Computed values

formula & system & functional & remark & result \\
\hline
the reaction CCHCHCHC* → CHCHCHC* + C* on Si-terminated ZrSi2(021) (axes c < a < b) & - & RPBE//rev-vdW-DF2 & - & activation energy (E$_a$) relative to the adsorbed reactant state 0.98 eV \\
a-SiO$_2$ with OH coverage of 4.1 nm⁻² & adsorbed product of the step O-H* + Si(nPr)Cl3 → O-Si(nPr)Cl2* + HCl, adsorption density 0.69 nm⁻² & r²SCAN on r²SCAN+rVV10 geometries & one small patch, and a learned potential made the glass; the surface is metastable, as it has a lower form; the product may have lower forms & ΔE$_{vac}$ relative to the adsorbate-free surface 0.06 eV \\